formula & system & theory & remark & impurity segregation energy at the preferred site with respect to an interstitial position in bulk Ru (negative = exothermic) [eV] \\
\hline
O at the (11$\bar{2}$1)[1$\bar{1}$00] symmetric tilt grain boundary of hcp Ru & solute concentration at the boundary of 1 atom/0.84 nm² & PBEsol & the same calculation in r2SCAN missed its lab check & -0.64 \\